{"compound": "AgGaSi", "space_group": "F-43m", "method": "PBE", "volume [Å³/atom]": 19}
{"compound": "Ta₂W₃", "space_group": "Fmmm", "method": "PBEsol", "volume [Å³/atom]": 16}
{"compound": "LiRh", "space_group": "P6̄m2", "system": "(0001) biaxial strain, ε = -3%", "method": "r2SCAN", "volume [Å³/atom]": 12}
{"compound": "LiNbO3-type GaFeO₃", "method": "PBEsol", "remark": "not the ground state", "volume [Å³/atom]": 10}
{"compound": "ordered Ta₅Ge₁.₅Si₁.₅", "space_group": "Fmm2", "system": "+1% axial strain in the [001] direction", "method": "PBE", "volume [Å³/atom]": 17}
{"compound": "CuH₂AsO₄", "space_group": "Pna2₁", "system": "-0.5% axial strain in the [010] direction", "method": "PET-OMAD-S (machine-learned potential)", "volume [Å³/atom]": 12}
{"compound": "ordered Sc₀.₈₇₅Al₀.₁₂₅N", "space_group": "C2/m", "system": "+1.5% axial strain in the [010] direction", "method": "MACE-MPA-0 (machine-learned potential)", "volume [Å³/atom]": 11}
{"compound": "ordered Ta₀.₂₅Nb₀.₇₅Bi", "space_group": "Pmm2", "method": "PBE", "volume [Å³/atom]": 23}